Simulation summary

NH2/NH-terminated amorphous Si3N4 (4.3 NH2/nm², 4.3 NH/nm²), reaction N-H* + Ru(C6H6)(chd) → N-Ru(C6H6)(chd·H)* (Ru(C6H6)(chd) = (benzene)(1,3-cyclohexadiene)ruthenium) at a full inhibitor layer of acetic acid (bound by AcOH + NH2* → C2H3O2* + NH3; 4.3 per nm²), 1.16 nm² supercell, gas pressure 10 Pa / transition-state theory on HSE06-D3(BJ)//r²SCAN+rVV10 (remark: not checked against measurements; a spectator ligand has slipped on or left its metal; its edge-sharing tetrahedra may be unusually reactive; one patch of a glass that a learned potential made; the slab has a lower form; with estimated vibrations) / activation energy for reaction out of the adsorbed state from the Arrhenius equation at 250 °C: 2.24 eV / decadic logarithm of the rate coefficient in s⁻¹ for reaction out of the adsorbed state at 250 °C: -8.3 / common logarithm of the rate coefficient for the reverse process (per second) at 250 °C: 10.1 / log10 of the forward turnover frequency in s⁻¹ at 250 °C, neglecting the reverse reaction: -14.9